Within B2GP-PLYP-D3(BJ)//ωB97X-D3(BJ), the gas-phase dissociation ScCl3(NHMe2) → ScCl2(NHMe2) + Cl (remark: not checked against measurements) is found to have a bond dissociation energy at 0 K of 5.49 eV.
3R-CNb2S2 (relaxed using the r2SCAN functional) was studied in PBEsol + Boltzmann transport with a constant mean free path (remark: the same calculation in r2SCAN missed its lab check; without dispersion, so weakly bound layers or chains may lie too far apart; the mean Hall coefficient's sign depends on the scattering that is assumed; so anisotropic that a polycrystal's value can lie far from the mean), where its ordinary weak-field Hall coefficient at 295 K (negative if electron-like) (field along a) equals 0.674 ×10⁻¹⁰ m³/C, its ordinary weak-field Hall coefficient at 295 K (negative if electron-like) (field along c) equals -7.04 ×10⁻¹⁰ m³/C and its ordinary weak-field Hall coefficient at 295 K (negative if electron-like) (averaged over directions) equals -1.90 ×10⁻¹⁰ m³/C.
an O vacancy in a stack of monoclinic HfO2(010) between TiN(001) electrodes with 7.5 more O per nm² (9.2 Å from the electrode's outer plane at interface 2, in the monoclinic HfO2, at a site bonded to 3 Hf, 9.4×10¹³ per cm²) was studied in r2SCAN meta-GGA (remark: one site in one model; another charge is nearly as low), where its charge state at the electrode's Fermi level equals 1 e, its number of Bader electrons that the electrode gains from the defect equals 0.34 and its shortest distance across the vacancy, Hf-Hf equals 3.42 Å.
Within CCSD(T)//ωB97X-D3(BJ), the gas-phase dissociative electron attachment e⁻ + GaMe3(PH3) → GaMe2(PH3) + CH3⁻ (remark: not checked against measurements) is found to have a thermochemical threshold energy at 0 K of 3.22 eV.
Within r²SCAN + T-matrix and Boltzmann transport, W on a lattice site in diamond-cubic Ge [Fd-3m] (1×10^20 uncharged defects per cm³, each with 2 unpaired electrons) (remark: this method missed its lab check; leaves out scattering by the defect's spin or reorientation) is found to have a lattice thermal conductivity at 300 K (free paths limited by boundaries to 20 nm) of 6.67 W/(m K), a lattice thermal conductivity at 300 K (free paths limited by boundaries to 100 nm) of 12.5 W/(m K) and a lattice thermal conductivity at 300 K (free paths limited by boundaries to 1000 nm) of 20.5 W/(m K).
Within LAK + Boltzmann transport with a constant relaxation time, hexagonal BeHfSi [P63/mmc] (relaxed using the r2SCAN functional) (remark: the same calculation in r2SCAN missed its lab check on Hall coefficients for a constant mean free path; a component's sign depends on the scattering that is assumed) is found to have an ordinary weak-field Hall coefficient at 295 K (negative if electron-like) (field along a) of 1.17 ×10⁻¹⁰ m³/C, an ordinary weak-field Hall coefficient at 295 K (negative if electron-like) (field along c) of -30.4 ×10⁻¹⁰ m³/C and an ordinary weak-field Hall coefficient at 295 K (negative if electron-like) (averaged over directions) of -9.35 ×10⁻¹⁰ m³/C.
The reaction Ge (second layer) + Si (top layer) → Ge (top layer) + Si (second layer) (direct exchange between the top two layers; the two bonded atoms swap places directly, with no adatom or vacancy to help) on hydrogen-covered silicon (001)-2×1 surface with its in-plane lattice parameter changed by +3.0% (2.51 nm² supercell) was studied in r²SCAN+rVV10 (remark: not checked against measurements), where its reaction energy equals 0.13 eV.
Within DLPNO-CCSD(T)/CBS//B3LYP-D4 plus ωB97M-V/SMD solvation with no outer waters, Cl⁻ coordination to aqueous [GeCl5(H2O)]⁻ that releases H2O and forms [GeCl6]²⁻ (remark: the same calculation in ωB97M-V/SMD missed its lab check; the method's mean absolute error on like measurements is 9.5 log units) is found to have a log10 of the binding constant at 25 °C of 2.8.
Within r²SCAN+rVV10, the reaction F* + BF2* → BF3 (ligand's removal by a reducing agent's fragment; following BF3 → BF2* + F*; the grafted B is bonded to two Rh of the surface) on Rh(111) clean surface (0.99 nm² supercell) (remark: r2SCAN+rVV10's magnetism here may be an artefact) is found to have a Bader charge of the reacting B atom at the transition state of 1.89 e and a Bader charge of the reacting F atom at the transition state of -0.67 e.
The reaction O-H* + Hf(NMe2)4 → O-Hf(NMe2)3* + HNMe2 (Hf(NMe2)4 = tetrakis(dimethylamido)hafnium) at a full inhibitor layer of (dimethylamino)trimethylsilane (bound by SiMe3(NMe2) + H* → SiC3H9* + C2H7N; 3.0 per nm²), less one molecule per cell, on m-ZrO2(-111) hydroxylated with 4.5 bridging OH nm⁻² (surface cell area 1.33 nm²) was studied in r²SCAN+rVV10, where its Bader charge of the reacting O atom at the transition state equals -1.30 e, its Bader charge of the reacting H atom at the transition state equals 0.54 e, its Bader charge of the reacting Hf atom at the transition state equals 2.50 e and its Bader charge of the reacting N atom at the transition state equals -1.25 e.
Within r2SCAN meta-GGA, an H atom (neighbours Ga at 1.54 Å (which has 3 O); nearest O at 2.78 and 2.96 Å) at interstitial H (charge -1; as H on metal; nearest metals Ga at 1.5 Å and In at 3.3 Å) in InGaZnO4 (amorphous, low density, 4.75 g/cm³) (remark: such values missed their lab check, which had only other elements; a learned potential made the glass; usually not the lowest form at this charge) is found to have a quadrupole coupling C_Q of ²H of 0.077 MHz and a field-gradient asymmetry η of 0.03.
the gas-phase reaction Ru(acac)2(CO)2 + NH3 → Ru(NH2)(acac)(CO)2 + Hacac (acac: acetylacetonato) was studied in PBE0-D3(BJ) (remark: not checked against measurements; the saddle lies below the separated products; a lower saddle may have been missed; the barrier from the reactants' complex may be much higher), where its activation enthalpy at 298 K (one step, from separated reactants) equals 90.5 kJ/mol and its activation entropy at 298 K and 1 bar (one step, from separated reactants) equals -142 J/(mol K).
Ti(CH3CH(CH3)O)3(CH3C(CH3)O) adsorbed on Si-terminated C49-TiSi2(021) (axes a < c < b) was studied in optB88-vdW//rev-vdW-DF2 (remark: the same calculation in rev-vdW-DF2 missed its lab check), where its formation energy (against Ti(s), CH4(g), H2O(g) and H2(g)) equals 1.81 eV.
Within B2GP-PLYP-D3(BJ)//ωB97X-D3(BJ), the gas-phase dissociation SiMe3(dmae) → SiMe3 + dmae (dmae: 2-dimethylaminoethoxo) (remark: not checked against measurements) is found to have a bond dissociation energy at 0 K of 5.09 eV.
an H atom at an interstitial site inside a suspended 1T-ZrS2 monolayer was studied in r²SCAN+rVV10 + spin-orbit coupling (remark: the same atoms are lower as another defect; such values missed their lab check), where its transition level above valence band (+1/-1) equals 0.97 eV, its transition level below conduction band (+1/-1) equals 0.52 eV and its transition level relative to the vacuum level (+1/-1) equals -5.78 eV.
a neutral P atom interacting with a neutral Zr atom in vacuum (head-on approach along the lowest potential curve found, at the stated c.m. energy) was studied in scalar-relativistic CCSD(T) (remark: not checked against measurements), where its distance of closest approach (at 1000 eV) equals 0.525 Å and its distance of closest approach (at 3000 eV) equals 0.3519 Å.
MoCl5(a) → MoCl4(a) + Cl(a) on the Si-terminated (112) face of the tetragonal polymorph of MoSi2 was studied in r²SCAN+rVV10//rev-vdW-DF2 (remark: the same calculation in rev-vdW-DF2 missed its lab check; the top lies below the separated reactants or products), where its activation barrier from the adsorbed reactant equals -0.04 eV and its energy of the transition state relative to the gas-phase reactant equals -3.79 eV.
the tetragonal polymorph of HfO2 (P42/nmc) with 12.5% of its cation sites taken by Gd and 12.5% by Nb (zero external stress, random alloy modelled by one Hf24Gd4Nb4O64 SQS) was studied in DFT-LDA (remark: the same calculation in r2SCAN+rVV10 missed its lab check; the tetragonal cell is distorted, and is tetragonal only on average), where its mean static permittivity (at fixed strain) equals 35.3, its lowest principal static permittivity (at fixed strain) equals 24.4, its middle principal static permittivity (at fixed strain) equals 37.8 and its highest principal static permittivity (at fixed strain) equals 43.8.
trisilylamine adsorbed on bare monoclinic HfO2(-111) (adsorbed as the whole molecule, 0.76 per square nanometre) was studied in r²SCAN+rVV10 (remark: not checked against measurements; at best metastable, as a reacted form is lower in r2SCAN+rVV10), where its adsorption energy (negative if bound) equals -1.86 eV.
Within DFT (PBEsol), a rutile cell of 8 TiO2 formula units in which silicon replaces 1 of the titanium atoms ((101) epilayer on IrO2 with no strain relaxation, P-1 structure, axes of the rutile prototype) (remark: not checked against measurements) is found to have a lattice constant a of 4.608 Å, a lattice constant b of 4.472 Å, a lattice constant c of 2.918 Å, a volume per formula unit of 30.07 Å³ and a largest deviation of a cell angle from 90° of 0.3 degrees.
Within r²SCAN+rVV10//rev-vdW-DF2, an adlayer of atomic O on Al/Co-terminated CoAl(110) (0.91 nm² cell) (remark: not checked against measurements; the energy of spin polarization is rev-vdW-DF2's; the slab's lower magnetic state isn't used) is found to have a mean formation energy per adsorbate (4.4 per nm², against O2(g)) of -3.54 eV, a mean formation energy per adsorbate (6.6 per nm², against O2(g)) of -3.56 eV, a mean formation energy per adsorbate (8.8 per nm², against O2(g)) of -3.58 eV and a mean formation energy per adsorbate (11.0 per nm², against O2(g)) of -3.51 eV.
The ligand transfer F* + Hacac → acac* + HF, which hands acac to a top Ga atom (originally bonded to 3 F and 2 O) on fluorinated β-Ga2O3(010), with 11.6 F per nm² (1.37 nm² cell) was studied in r²SCAN+rVV10 (remark: the saddle may be that of another motion; the surface is metastable, as it has a lower form), where its Bader charge of the reacting Ga atom at the transition state equals 2.12 e, its Bader charge of the reacting F atom at the transition state equals -0.74 e, its Bader charge of the reacting H atom at the transition state equals 0.76 e and its Bader charge of the reacting O atom at the transition state equals -1.25 e.
Within r²SCAN+rVV10, Au3/4H-SiC(0001):H (one H on each top-layer Si) (lowest-energy isomer located, incl. any surface reaction) (remark: it reacts with the surface, and a lower structure may well be missing) is found to have a shortest Au-Au distance within the cluster of 2.64 Å, a shortest distance to a surface H atom of 1.68 Å, a net Bader charge on the cluster of -0.71 e, a net Hirshfeld spin moment on the cluster of 0.5 μB and an adhesion energy against the free cluster frozen in this shape (positive if bound) of 3.11 eV.
gaseous MoCp2F2⁻ (quartet, rearranged, anion of: bis(cyclopentadienyl)difluoromolybdenum) was studied in ωB97X-D3(BJ), where its Hirshfeld charge on the Mo atom equals 0.59 e, its Hirshfeld charge on each F atom equals -0.38 e, its Hirshfeld spin population on the Mo atom equals 2.34 and its Hirshfeld spin population on each F atom equals 0.12.
Within CCSD(T)//ωB97X-D3(BJ), the process e⁻ + Mo(CO) → Mo⁻ + CO (DEA, gas phase) (remark: not checked against measurements) is found to have a thermochemical threshold energy at 0 K of -0.40 eV.
Within r²SCAN+rVV10 on rescaled PBEsol geometries, the open step along [11-2] on the (111) surface of Al [Fm-3m] (unreconstructed, one layer high) (remark: not checked against measurements; not resolved from the numerical error) is found to have a step-step repulsion coefficient A (in an energy per length of A/w² for terraces of width w) of 57 meV Å.
CrO2(NH2)2 → CrO2(NH2) + NH2 (gas phase) was studied in ωB97M-V//ωB97X-D3(BJ) (remark: not checked against measurements; unsure, as CCSD(T) disagrees; the double hybrid and the other functionals disagree; a structure keeps a stray imaginary mode), where its bond dissociation energy at 0 K equals 2.49 eV.
Within rev-vdW-DF2, SiClN(CH3)2 adsorbed on Si-terminated TiSi(210) (axes b < c < a) is found to have a shortest bond from adsorbate N to surface Ti of 2.26 Å, a shortest bond from adsorbate Si to surface Si of 2.41 Å, a shortest bond from adsorbate Si to surface Ti of 2.48 Å, a C-N bond length within the adsorbate of 1.48 Å, a N-Si bond length within the adsorbate of 1.83 Å and a Si-Cl bond length within the adsorbate of 2.13 Å.
Within scalar-relativistic r²SCAN, a neutral Li atom interacting with a neutral K atom in vacuum (lowest-lying state found, measured from the free-atom dissociation limit) (remark: not checked against measurements) is found to have an interaction energy (2 Å apart) of 1.267 eV, an interaction energy (2.2 Å apart) of 0.679 eV, an interaction energy (2.4 Å apart) of 0.237 eV, an interaction energy (2.6 Å apart) of -0.093 eV and an interaction energy (2.8 Å apart) of -0.325 eV.
lithium interstitial in amorphous Zr2Al2O7 (EF = Eg/2 above the VBM) was studied in r2SCAN meta-GGA (remark: not checked against measurements; a learned potential made the glass), where its most stable charge state equals 1 e.
a neutral Al atom interacting with a neutral Sn atom in vacuum (lowest-lying state found, measured from the free-atom dissociation limit) was studied in scalar-relativistic CCSD(T) (remark: not checked against measurements), where its interaction energy (0.6 Å apart) equals 714.7 eV, its interaction energy (0.7 Å apart) equals 444.8 eV, its interaction energy (0.8 Å apart) equals 278.1 eV, its interaction energy (0.9 Å apart) equals 171.7 eV, its interaction energy (1 Å apart) equals 108.2 eV and its interaction energy (1.1 Å apart) equals 69.94 eV.
S in place of one Si atom 4.9 Å below the Ni/Si-terminated NiSi(111) surface (axes b < a < c) was studied in RPBE on rescaled rev-vdW-DF2 geometries (remark: the same calculation in rev-vdW-DF2 missed its lab check on pure metals), where its substitution energy (S taken from gaseous H2S minus H2, Si returned to solid Si) equals 1.43 eV.